## zinc-blende SiGe in F-43m, interstitial Fe, an ordered alloy, charge +1, spin 3/2, about C3v symmetry, nucleus: Si with 4 Ge at 2.40 Å, 4.62 Å from the atom with the most spin, mean of 3 alike
r2SCAN on HSE06 geometries results
remark: the isotropic part lacks core polarization
isotropic ²⁹Si hyperfine coupling a: -2.46 MHz
axial ²⁹Si hyperfine coupling b (A∥ = a + 2b): -0.36 MHz